Q: What does r2SCAN+rVV10 give for the (011) surface of ferroelectric orthorhombic HfO₂ (Pca2_1) (polar axis c, with water at a chemical potential of -1.0 eV from a free molecule's energy at 0 K, lowest termination found, mean of both sides, with H⁺ taken off on the polarization's positive face and H⁺ added on its negative one) (remark: not checked against measurements)?
A: The water coverage is 8.1 H2O per nm².

Q: What does r2SCAN+rVV10 give for the surface with Miller indices (-111) of ZrO₂ in its monoclinic P21/c structure (with water at a chemical potential of -1.0 eV from a free molecule's energy at 0 K, lowest termination found) (remark: not checked against measurements)?
A: The water coverage is 6.8 H2O per nm².